ordered Ta0.75Nb0.25N (space group Imm2), (100) surface plane, 7.3 Å thick film by PET-MAD-S 1.6 (machine-learned potential) -> E_surf 3.38 J/m²
B2 IrYb, (110) surface plane, 13.9 Å thick film by N12 -> E_surf 1.36 J/m²
Mg3Zr4 (space group P63/m) by PET-OMAD-S (machine-learned potential) -> volume per atom 21.9 A^3/atom
In3Ga2Te5 (space group C2/m), Sb substituting for In (site 1 of 2), 11.1% Sb by mBEEF -> density of states N(E) averaged over approximately EF ± 0.4 eV 0.406 states/eV per atom
Rh3SbZn2 (space group P-3m1), (11-20) surface plane, 6.5 Å thick film by r2SCAN -> theoretical bandgap 0.00 eV
TaCrAlC (space group P63mc), (10-10) surface, 10.3 Å film by r2SCAN -> WF 4.25 eV
CsLaTe2 (space group R3m), (11-20) surface plane, 11.7 Å thick film by HSE06 -> E_vac − E_CBM 2.34 eV
ordered Ba0.75Ca0.25Te (space group P2/c) by PBEsol -> ΔHf -1.73 eV per atom
CuF2O3W (space group P21/m) by DSH -> theoretical max. energy gap near EF 5.879 eV, theoretical gap between the highest occupied and lowest unoccupied levels 5.879 eV, largest atomic spin magnetic moment 0.900 Bohr magnetons
PtNiAl3 (space group P3m1) by r2SCAN -> unit-cell edge length a 4.109 angstrom, c 15.18 angstrom
ordered InTe0.25Se0.375S0.375, two-dimensional crystal by LDA (remark: doubtful) -> ionization energy 5.64 eV
Fe3NiPt2 (space group P4/mmm), (101) surface plane, 10.3 Å thick film by r2SCAN -> nearest-neighbor distance averaged over all atoms 2.500 angstrom, extent of the slab's atomic coordinates along the surface normal 9.493 angstrom, closest atom–atom distance 2.385 angstrom
Hf5Sn3 (space group P63/mcm), Nb(Hf) defect (8-fold site), 1 in every 20 substituted by PBEsol -> substitution energy E_sub 0.15 eV
CoRh2W, slab model of the (100) surface, ~8 Å thick ({0001} of the parent hexagonal lattice), outermost Co replaced by Ir by HISS (remark: doubtful) -> WF 5.40 eV
AlY4Zn, slab model of the (101) surface, approximately 10 Å thick by r2SCAN -> WF 2.91 eV
MnSiTa4 (space group P4/mcc), (101) surface plane, 7.8 Å thick film by r2SCAN -> nearest-neighbor distance averaged over all atoms 2.472 angstrom, extent of the slab's atomic coordinates along the surface normal 6.242 angstrom, closest atom–atom distance 2.296 angstrom